Simulation summary

revTPSS gives Pu (space group Fddd) (+1.2% biaxial strain in the (010) plane) an average DOS within approximately ±0.2 eV of the Fermi level of 2.108 states/eV per atom and an average Fermi velocity of 2.434 10⁵ m/s.
r2SCAN gives LiZr$_4$TiGe$_4$ (space group P4/m) an average DOS within approximately ±0.2 eV of the Fermi level of 0.444 states/eV per atom, a G$_{Hill}$ of 84.54 GPa, an E$_{Hill}$ of 205.4 GPa, a C$_{11}$ of 214.7 GPa, a C$_{12}$ of 53.46 GPa and a C$_{13}$ of 83.60 GPa.
r2SCAN predicts that IrPtGe$_2$Si$_2$ (space group R$\bar{3}$m) (+2.4% equibiaxial strain in (0001), other strain components zero) has an average DOS within approximately ±0.2 eV of the Fermi level of 0.213 states/eV per atom and a half-trace of the in-plane stress tensor (compression negative) of 7.443 GPa.
PBEsol predicts that Pd$_2$CoSn$_4$ (space group C2/m) has an average DOS within approximately ±0.2 eV of the Fermi level of 0.453 states/eV per atom.
r2SCAN gives LaCoPb$_6$ (space group P4/mmm) an average DOS within approximately ±0.2 eV of the Fermi level of 0.740 states/eV per atom.
PBEsol gives Zr$_4$PtCu (space group I422) ((100) plane strained biaxially by +2%) an average DOS within approximately ±0.2 eV of the Fermi level of 1.092 states/eV per atom, an E$_{strained}$ − E$_{unstrained}$ of 6.524 meV per atom and a half-trace of the in-plane stress tensor (compression negative) of 2.634 GPa.
optB88-vdW gives LuNb$_2$Al$_4$ (space group I4/mmm) ((001) plane strained biaxially by +2%) an average DOS within approximately ±0.2 eV of the Fermi level of 0.539 states/eV per atom.
r2SCAN+D3(BJ)-ATM predicts that Mg$_2$CdY$_3$Cu$_3$ (space group Amm2) (-2.25% equibiaxial strain in (001), other strain components zero) has an average DOS within approximately ±0.2 eV of the Fermi level of 0.726 states/eV per atom, an E$_{strained}$ − E$_{unstrained}$ of 11.16 meV per atom and a half-trace of the in-plane stress tensor (compression negative) of -4.003 GPa.
AM05 gives IrCu$_4$Ag (space group P3m1) (+3% strain along [11$\bar{2}$0], no Poisson relaxation) (remark: doubtful: the average over energy may be far from the value at the Fermi level itself, and can even change the other way) an average DOS within approximately ±0.2 eV of the Fermi level of 0.559 states/eV per atom.
PBEsol gives Cr2Ir (space group Cmcm) (+3% biaxial strain in the (001) plane, other dimensions held) (remark: doubtful: the average over energy may be far from the value at the Fermi level itself, and can even change the other way) an average DOS within approximately ±0.2 eV of the Fermi level of 1.193 states/eV per atom.
r2SCAN+rVV10 predicts that InAu$_2$Sb (space group P2$_1$/m) has an average DOS within approximately ±0.2 eV of the Fermi level of 0.416 states/eV per atom.
mBEEF predicts that Ta$_2$WGe$_2$ (space group P4/mbm) ((001) plane strained biaxially by -1.5%) has an average DOS within approximately ±0.2 eV of the Fermi level of 0.512 states/eV per atom.